HSE06 on r²SCAN geometries run on low-density amorphous structure of InGaZnO₄ at 4.75 grams per cubic centimetre, O atom (bonded to 1 In and 2 Ga; 2.59 Å from the defect) at interstitial H (charge -1; as H on metal; nearest metals Ga at 1.7 Å, Zn at 1.8 Å, Ga at 3.1 Å, In at 3.4 Å and In at 3.5 Å) (remark: such values missed their lab check; a learned potential made the glass; usually not the lowest form at this charge) finished: ¹⁷O quadrupole coupling C_Q (eQV_zz/h) = 4.64 MHz